Computed values

NaLiZnSeS in Cm was studied in GW (G0W0@PBE), where its theoretical band gap equals 2.91 eV. Within HSE06+D3(BJ), SiBiSe3 in R-3 is found to have a theoretical band gap of 1.14 eV.